Calculated properties

With rev-vdW-DF2, we obtain for CH3Cl(a) → CH3(a) + Cl(a) on the Mo(111) facet a carbon-chlorine distance in the activated complex (bond being broken) of 2.04 Å, a magnitude of the TS imaginary frequency with the slab atoms held fixed of 267 1/cm, a net Bader charge of the adsorbate at the transition state of -0.31 e and a zero-point vibrational energy correction to the forward reaction barrier of -0.08 eV.

With rev-vdW-DF2, we obtain for CH3Cl* → CH3* + Cl* on the Si-terminated CoSi2(111) surface a carbon-chlorine distance in the activated complex (bond being broken) of 2.40 Å, a magnitude of the TS imaginary frequency with the slab atoms held fixed of 385 1/cm, a net Bader charge of the adsorbate at the transition state of -0.38 e and a zero-point vibrational energy correction to the forward reaction barrier of -0.07 eV.